Q: What does r2SCAN meta-GGA give for V$_3$Cu$_2$N (P4$_1$32)?
A: The interband ε2 (0.5 eV) is 72, the interband ε2 (0.75 eV) is 50, the interband ε2 (1 eV) is 40, the interband ε2 (1.25 eV) is 37, the interband ε2 (1.5 eV) is 31 and the interband ε2 (2 eV) is 30.

Q: What does r²SCAN+rVV10 give for La$_3$SbAs$_2$ (Immm)?
A: The interband ε2 (0.5 eV) is 9.1, the interband ε2 (0.75 eV) is 10, the interband ε2 (1 eV) is 9.9, the interband ε2 (1.25 eV) is 9.5, the interband ε2 (1.5 eV) is 9.6 and the interband ε2 (2 eV) is 8.6.

Q: What does r2SCAN meta-GGA give for ScPdGe (Pnma)?
A: The interband ε2 (0.5 eV) is 37, the interband ε2 (0.75 eV) is 20, the interband ε2 (1 eV) is 23, the interband ε2 (1.25 eV) is 27, the interband ε2 (1.5 eV) is 20 and the interband ε2 (2 eV) is 16.

Q: What does r2SCAN meta-GGA give for MgRhIrGa (F$\bar{4}$3m)?
A: The interband ε2 (3 eV) is 12 and the interband ε2 (5 eV) is 4.8.

Task: estimate the r2SCAN meta-GGA result for Ti5Mn4Au (P4/mmm).
Answer: interband ε2 (0.5 eV) 64, interband ε2 (0.75 eV) 49, interband ε2 (1 eV) 40, interband ε2 (1.25 eV) 29, interband ε2 (1.5 eV) 27 and interband ε2 (2 eV) 23

Q: What does r2SCAN meta-GGA give for Ta$_{12}$V (R$\bar{3}$m)?
A: The interband ε2 (0.5 eV) is 76, the interband ε2 (0.75 eV) is 53, the interband ε2 (1 eV) is 43, the interband ε2 (1.25 eV) is 40, the interband ε2 (1.5 eV) is 41 and the interband ε2 (2 eV) is 33.

Q: What does r2SCAN meta-GGA give for La$_4$Os$_6$O$_{19}$ (I23)?
A: The interband ε2 (0.5 eV) is 11, the interband ε2 (0.75 eV) is 10, the interband ε2 (1 eV) is 9.3, the interband ε2 (1.25 eV) is 6.2, the interband ε2 (1.5 eV) is 3.7 and the interband ε2 (2 eV) is 1.7.

Task: estimate the r2SCAN meta-GGA result for HfNb3V8 (P3m1).
Answer: interband ε2 (0.5 eV) 87, interband ε2 (0.75 eV) 59, interband ε2 (1 eV) 52, interband ε2 (1.25 eV) 43, interband ε2 (1.5 eV) 43 and interband ε2 (2 eV) 37

Task: estimate the r²SCAN+rVV10 result for alpha-SnO.
Answer: interband ε2 (0.5 eV) 0.00, interband ε2 (0.75 eV) 0.00, interband ε2 (1 eV) 0.00, interband ε2 (1.25 eV) 0.00, interband ε2 (1.5 eV) 0.00 and interband ε2 (2 eV) 0.00

Q: What does r2SCAN meta-GGA give for Sc$_4$Ru$_3$Al (R$\bar{3}$m)?
A: The interband ε2 (0.5 eV) is 86, the interband ε2 (0.75 eV) is 79, the interband ε2 (1 eV) is 34, the interband ε2 (1.25 eV) is 23, the interband ε2 (1.5 eV) is 20 and the interband ε2 (2 eV) is 14.

Q: What does r2SCAN meta-GGA give for MgRhIn$_2$ (Cmcm)?
A: The interband ε2 (3 eV) is 17 and the interband ε2 (5 eV) is 6.5.

Q: What does r²SCAN+rVV10 give for Sn$_3$Te (P4/mmm)?
A: The interband ε2 (0.5 eV) is 71, the interband ε2 (0.75 eV) is 48, the interband ε2 (1 eV) is 39, the interband ε2 (1.25 eV) is 40, the interband ε2 (1.5 eV) is 51 and the interband ε2 (2 eV) is 35.